Calculated properties

- amorphous InGaZnO4, O atom (bonded to 2 In and 1 Zn at 1.91 to 2.06 Å), defect-free, quenched sample 1: DFT-r2SCAN (remark: such values missed their lab check; a learned potential made the glass) ¹⁷O C_Q 6.15 MHz, asymmetry η_Q of the quadrupole coupling tensor 0.20